First-principles data

β-gallium(III) oxide in C2/m, #12 / RPBE (remark: doubtful: it includes the strain energy of another functional's geometry) / formation energy from the elements -1.6 eV per atom [observed: formation enthalpy -260.3 kcal/mol (β, 298 K)]
potassium lutetium sulfide in R-3m, #166 / DFT-PBEsol (remark: doubtful: it includes the strain energy of another functional's geometry) / formation energy from the elements -2.0 eV per atom
BiPd in P63/mmc, #194 / DFT-PBEsol / formation energy from the elements -0.3 eV per atom
niobium arsenide in I41md, #109 / DFT-PBE (remark: doubtful: it includes the strain energy of another functional's geometry) / formation energy from the elements -0.7 eV per atom